Computed values

With SevenNet-l3i5+D3(BJ) (machine-learned potential), we obtain for bismuth tantalate (P2/c) a bulk modulus of 109 GPa. Calculations on Cd<sub>3</sub>HgSe<sub>4</sub> (R3m) with GGA-PBEsol yield a bulk modulus of 52 GPa. Calculations on Sr<sub>2</sub>ZrSnO<sub>6</sub> (C2/m) with SevenNet-0 (machine-learned potential) yield a bulk modulus of 147 GPa. With PET-MAD-S 1.6 (machine-learned potential), we obtain for Ag2InGa4 (C2/m) a bulk modulus of 61 GPa.